formula, symmetry, system, method, result
MgCdTe₂, "Cm, no. 8", "(010) surface plane, 4.6 Å slab", HSE06 hybrid DFT, mean NN distance 2.735 Å; distance between the top and bottom atomic planes of the slab 2.813 Å; minimum interatomic distance 2.716 Å
Ti2RhNiSb2, R3m, "(11-20) surface, 10.5 Å film", DFT (PBEsol), mean NN distance 2.499 Å; distance between the top and bottom atomic planes of the slab 8.896 Å; minimum interatomic distance 2.364 Å
Zr2SSeTe2, Pm, "sheet, 4 layers", r2SCAN+D3(BJ), mean NN distance 2.696 Å; distance between the outermost atomic planes 22.71 Å; mean interlayer distance 6.449 Å
GeSi6C, R3m, "(11-20) surface, 3.7 Å film", r2SCAN meta-GGA, mean NN distance 2.098 Å; distance between the top and bottom atomic planes of the slab 2.547 Å; minimum interatomic distance 1.808 Å
Sr3Rh4Zn2, -, "(001) film, about 8 Å thick (on the ordered crystal's own axes), with Pd for the outermost Rh", DFT (PBEsol), mean NN distance 2.697 Å; distance between the outermost atomic planes 6.537 Å; first-neighbor distance from a substitutional site to the film's host atoms 2.547 Å
theta-aluminum(III) oxide, "C2/m, no. 12", "(100) surface plane, 17.2 Å slab", r2SCAN meta-GGA, mean NN distance 1.783 Å; distance between the top and bottom atomic planes of the slab 15.33 Å; minimum interatomic distance 1.744 Å
Sc₄HfAl₂, "R-3m, no. 166", "(0001) surface plane, 14.5 Å slab", r2SCAN meta-GGA, mean NN distance 2.872 Å; distance between the top and bottom atomic planes of the slab 13.31 Å; minimum interatomic distance 2.807 Å
Ga₂SeS, "P-3m1, no. 164", "ultrathin sheet, 2 monolayers", r2SCAN+D3(BJ), mean NN distance 2.393 Å; distance between the outermost atomic planes 12.66 Å; mean interlayer distance 8.079 Å
NbGeAs, "P4/nmm, no. 129", "(100) surface plane, 5.3 Å slab", r2SCAN meta-GGA, mean NN distance 2.634 Å; distance between the top and bottom atomic planes of the slab 3.795 Å; minimum interatomic distance 2.614 Å
Ti₂VSi₃, "Amm2, no. 38", "(010) surface plane, 5.6 Å slab", DFT (PBEsol), mean NN distance 2.511 Å; distance between the top and bottom atomic planes of the slab 3.793 Å; minimum interatomic distance 2.424 Å
RhAuSn2, P-3m1, "(11-20) surface, 10.4 Å film", r2SCAN meta-GGA, mean NN distance 2.670 Å; distance between the top and bottom atomic planes of the slab 8.340 Å; minimum interatomic distance 2.584 Å
La2Rh2Zn, C2/c, "(001) surface, 11.5 Å film", r2SCAN meta-GGA, mean NN distance 2.593 Å; distance between the top and bottom atomic planes of the slab 10.58 Å; minimum interatomic distance 2.428 Å
Ti₂WCu₄Al, "P2₁/m, no. 11", "(001) surface plane, 11.3 Å slab", r2SCAN meta-GGA, mean NN distance 2.561 Å; distance between the top and bottom atomic planes of the slab 9.623 Å; minimum interatomic distance 2.521 Å
ZrIrGa₂, "Cmcm, no. 63", "(001) surface plane, 12.8 Å slab", r2SCAN meta-GGA, mean NN distance 2.593 Å; distance between the top and bottom atomic planes of the slab 12.17 Å; minimum interatomic distance 2.500 Å
Hf₂MoRu, "P4/mmm, no. 123", "(110) surface plane, 4.6 Å slab", r2SCAN meta-GGA, mean NN distance 2.646 Å; distance between the top and bottom atomic planes of the slab 2.477 Å; minimum interatomic distance 2.645 Å
Ta2Pt3S2Se8, C2/m, "sheet, 1 layer", r2SCAN+D3(BJ), mean NN distance 2.485 Å; distance between the outermost atomic planes 3.482 Å; cell length a 3.579 Å; b lattice parameter 31.12 Å
Ru₂RhCoAl₄, "R3m, no. 160", "(11-20) surface plane, 10.4 Å slab", DFT (PBEsol), mean NN distance 2.505 Å; distance between the top and bottom atomic planes of the slab 8.355 Å; minimum interatomic distance 2.457 Å
NaP, -, "(001) film, about 10 Å thick, with K for the outermost Na", DFT (PBEsol), mean NN distance 2.583 Å; distance between the outermost atomic planes 9.908 Å; first-neighbor distance from a substitutional site to the film's host atoms 3.058 Å
CoPt2Ni, I4/mmm, "(100) surface, 5.7 Å film", r2SCAN meta-GGA, mean NN distance 2.594 Å; distance between the top and bottom atomic planes of the slab 3.792 Å; minimum interatomic distance 2.560 Å
SmOF (samarium oxide fluoride), "Pnma, no. 62", "(001) surface plane, 3.4 Å slab", DFT (PBEsol), mean NN distance 2.235 Å; distance between the top and bottom atomic planes of the slab 2.079 Å; minimum interatomic distance 2.172 Å
YScCu₂O₄, "P-3m1, no. 164", "(11-20) surface plane, 6.7 Å slab", HSE06 hybrid DFT, mean NN distance 1.881 Å; distance between the top and bottom atomic planes of the slab 5.092 Å; minimum interatomic distance 1.808 Å
SrAgCu, "P-6m2, no. 187", "(11-20) surface plane, 6.7 Å slab", r2SCAN meta-GGA, mean NN distance 2.777 Å; distance between the top and bottom atomic planes of the slab 4.416 Å; minimum interatomic distance 2.530 Å
ZrTa₂WC₄, -, "(11-20)-oriented slab, roughly 8 Å in thickness, outermost Ta sites occupied by Hf", DFT (PBEsol), mean NN distance 2.122 Å; distance between the outermost atomic planes 6.407 Å; first-neighbor distance from a substitutional site to the film's host atoms 2.157 Å
RhNi₃, "Pm-3m, no. 221", "(111) surface plane, 4.1 Å slab", DFT (PBEsol), mean NN distance 2.454 Å; distance between the top and bottom atomic planes of the slab 2.032 Å; minimum interatomic distance 2.445 Å
Hg₂ZnTe₃, "P3m1, no. 156", "(11-20) surface plane, 6.7 Å slab", r2SCAN meta-GGA, mean NN distance 2.701 Å; distance between the top and bottom atomic planes of the slab 5.071 Å; minimum interatomic distance 2.593 Å
SrCaAuAl, "Amm2, no. 38", "(110) surface plane, 7.8 Å slab", r2SCAN meta-GGA, mean NN distance 2.886 Å; distance between the top and bottom atomic planes of the slab 6.537 Å; minimum interatomic distance 2.521 Å
SrScSb, P4/nmm, "(100) surface, 6.8 Å film", r2SCAN meta-GGA, mean NN distance 3.109 Å; distance between the top and bottom atomic planes of the slab 4.887 Å; minimum interatomic distance 2.892 Å
Rb₂Se₅, "C2/m, no. 12", "(010) surface plane, 17.0 Å slab", HSE06 hybrid DFT, mean NN distance 2.679 Å; distance between the top and bottom atomic planes of the slab 16.64 Å; minimum interatomic distance 2.327 Å
InAu₃Sn, "Pmmn, no. 59", "(100) surface plane, 7.4 Å slab", r2SCAN meta-GGA, mean NN distance 2.767 Å; distance between the top and bottom atomic planes of the slab 6.167 Å; minimum interatomic distance 2.742 Å
In₅PAs₄, "I4/mmm, no. 139", "(100) surface plane, 6.0 Å slab", r2SCAN meta-GGA, mean NN distance 2.756 Å; distance between the top and bottom atomic planes of the slab 4.018 Å; minimum interatomic distance 2.686 Å
V2MoAu, P4/mmm, "(110) surface, 8.8 Å film", r2SCAN meta-GGA, mean NN distance 2.533 Å; distance between the top and bottom atomic planes of the slab 6.721 Å; minimum interatomic distance 2.459 Å
LaNi₄In₆, "I-42m, no. 121", "(100) surface plane, 10.0 Å slab", r2SCAN meta-GGA, mean NN distance 2.592 Å; distance between the top and bottom atomic planes of the slab 9.058 Å; minimum interatomic distance 2.401 Å